Calculated properties

At the DFT (r2SCAN) level, Y3CoAl3Si2 in P-62m shows an ε″ (interband, 3 eV) of 19 and an ε″ (interband, 5 eV) of 9.4. According to DFT (r2SCAN), Zr2B in Cmcm has an ε″ (interband, 3 eV) of 13 and an ε″ (interband, 5 eV) of 9.4. According to r2SCAN+rVV10, Pd2RhTe6 in C2/m has an ε″ (interband, 3 eV) of 13 and an ε″ (interband, 5 eV) of 4.7. At the DFT (r2SCAN) level, YRh6As4 in No. 187 shows an ε″ (interband, 3 eV) of 15 and an ε″ (interband, 5 eV) of 9.9. At the DFT (r2SCAN) level, Pd9PtZn2 in No. 123 shows an ε″ (interband, 3 eV) of 11 and an ε″ (interband, 5 eV) of 5.3. According to DFT (r2SCAN), Y5AgZn4 in No. 123 has an ε″ (interband, 3 eV) of 11 and an ε″ (interband, 5 eV) of 4.4. At the DFT (r2SCAN) level, Ca2AlSi in No. 38 shows an ε″ (interband, 3 eV) of 11 and an ε″ (interband, 5 eV) of 6.1. At the DFT (r2SCAN) level, La2Pt2Sn in No. 127 shows an ε″ (interband, 0.5 eV) of 91, an ε″ (interband, 0.75 eV) of 40, an ε″ (interband, 1 eV) of 34, an ε″ (interband, 1.25 eV) of 24, an ε″ (interband, 1.5 eV) of 18 and an ε″ (interband, 2 eV) of 12. At the DFT (r2SCAN) level, NdIrIn2 in No. 63 shows an ε″ (interband, 3 eV) of 18 and an ε″ (interband, 5 eV) of 8.5. According to DFT (r2SCAN), Ca2Mg2Pd15 in R-3m has an ε″ (interband, 3 eV) of 11 and an ε″ (interband, 5 eV) of 4.6. At the DFT (r2SCAN) level, La2Ru3B5 in No. 5 shows an ε″ (interband, 0.5 eV) of 31, an ε″ (interband, 0.75 eV) of 25, an ε″ (interband, 1 eV) of 25, an ε″ (interband, 1.25 eV) of 22, an ε″ (interband, 1.5 eV) of 22 and an ε″ (interband, 2 eV) of 17. According to DFT (r2SCAN), Zr2RuAl3 in No. 166 has an ε″ (interband, 0.5 eV) of 80, an ε″ (interband, 0.75 eV) of 55, an ε″ (interband, 1 eV) of 44, an ε″ (interband, 1.25 eV) of 34, an ε″ (interband, 1.5 eV) of 26 and an ε″ (interband, 2 eV) of 19.